DFT results

an O vacancy near the interface of amorphous HfO2 on amorphous In2O3, 2.0 Å into the amorphous HfO2 from interface 1 by HISS (remark: one site in one model; shallow levels aren't counted; a lower structure may be missing) → most stable charge state over the full EF range of the a-In2O3 bandgap 2 e